Simulation summary

half-Heusler LuPtSb (F-43m) by GGA-PBEsol => softest optical mode frequency at q = 0 (negative if unstable) 139.7 cm-1
LiInO2 (R-3m), -0.75% uniaxial strain along [0001] by GGA-PBEsol => avg. transverse strain ε_T 0.101 %
SnSi5C6 (P3m1, trigonal), biaxial ε_∥ = -2.4%, (10-10) plane by GGA-PBEsol => directionally averaged hole effective mass (harmonic mean) 0.621 mₑ, strain energy per atom 20.80 meV per atom, avg. in-plane stress (+ = tension) -12.67 GPa
MgCo4O5 (I-4, tetragonal) by GGA-PBEsol => V/N 11 Å³/atom